DFT results

## La4GeBi2 (I-42d)
r²SCAN results
Curie Weiss temperature: 215 K

## Ni3TiS4 (nickel titanium sulfide) (P-43m)
r²SCAN results
remark: With all its spins parallel, the crystal lies 19 meV per spin above this order in r2SCAN, which is far more than in the model. So its spins don't follow the model, and none of these values can be relied on
Curie Weiss temperature: 146 K

## Ta2MoFe (P4/mmm)
r²SCAN results
remark: With all its spins parallel, the crystal lies 7.2 meV per spin above this order in r2SCAN, which is far less than in the model. So its spins don't follow the model, and none of these values can be relied on
Curie Weiss temperature: 210 K

## HfCrAl intermetallic (Amm2)
r²SCAN results
Curie Weiss temperature: -710 K

## V2O3 (P1)
r²SCAN results
Curie Weiss temperature: 3.0 K
expt.: V2O3 (R-3c): Curie-Weiss temperature = -600 K (powder, metallic state, below 400 K)

## NiRhIr2 intermetallic (I-4m2)
r²SCAN results
Curie Weiss temperature: 164 K

## Mn3InI8 (manganese indium iodide) (R-3m)
r²SCAN results
Curie Weiss temperature: -0.87 K

## NiRh2Ir intermetallic (C2/m)
r²SCAN results
remark: With all its spins parallel, the crystal lies 10 meV per spin above this order in r2SCAN, which is far less than in the model. So its spins don't follow the model, and none of these values can be relied on
Curie Weiss temperature: -23 K

## CaLaMg2Co (P4/mmm)
r²SCAN results
Curie Weiss temperature: -69 K

## Y2Fe2O7 (Fd-3m)
r²SCAN results
Curie Weiss temperature: 57 K

## Sc2Co2Ga3 intermetallic (C2/m)
r²SCAN results
remark: The state that began with all its spins parallel has lost its moments, and lies 4.8 meV per spin above this order in r2SCAN, which is far less than parallel spins do in the model. So its spins don't follow the model, and none of these values can be relied on
Curie Weiss temperature: -125 K

## CoCr2Se4 (cobalt chromium selenide) (Fd-3m)
r²SCAN results
Curie Weiss temperature: -8.0 K

## A15 AuV3 (Pm-3n)
r²SCAN results
Curie Weiss temperature: 331 K

## Nb6VFe intermetallic (I4/mmm)
r²SCAN results
Curie Weiss temperature: 71 K

## EuCu2 intermetallic (Imma)
r2SCAN+U results
Curie Weiss temperature: 27 K

## CaMo2O4 (calcium molybdenum oxide) (Pmmn)
r²SCAN results
Curie Weiss temperature: -1680 K

## MgTaMn4 intermetallic (F-43m)
r²SCAN results
Curie Weiss temperature: -1430 K

## Ti2Mn3Ge (titanium manganese germanide) (R-3m)
r²SCAN results
Curie Weiss temperature: -706 K

## CoRhSb2 (cobalt rhodium antimonide) (Pnnm)
r²SCAN results
Curie Weiss temperature: 47 K

## Cr5Si3B (P63/mcm)
r²SCAN results
Curie Weiss temperature: 130 K

## Ba2NiRuO6 (barium nickel ruthenium oxide) (Fm-3m)
r²SCAN results
Curie Weiss temperature: 181 K

## Y2VGa6 intermetallic (P-3m1)
r²SCAN results
Curie Weiss temperature: -268 K

## V6MnGa intermetallic (Pm-3)
r²SCAN results
Curie Weiss temperature: -296 K

## Y2Fe2Ga2C (yttrium iron gallium carbide) (C2/m)
r²SCAN results
Curie Weiss temperature: 52 K